Computed values

According to DFT-PBE, Cu3AgCl4 (P-43m) has a K0 of 43 GPa.
At the DFT (LDA) level, the (010) surface of tantalum pentoxide (Ta2O5) (Pmmn) (film 6.5 angstroms in thickness) shows an electron affinity (EA) of 4.08 eV. In experiments on Ta2O5 (phase not stated), the electron affinity is 3.3 eV.
At the DFT (LDA) level, the (0001) surface of CoNi2 (P-3m1) (18.0 Å film) shows a workfunction of 5.00 eV.
According to DFT (LDA), the (10-10) surface of wurtzite magnesium telluride (P6_3mc) (film 4.0 angstroms in thickness) has a calculated minimum direct band gap of 2.856 eV. Experimentally, bulk MgTe (β, wurtzite, P63mc) has a band gap of 3.49 eV (direct).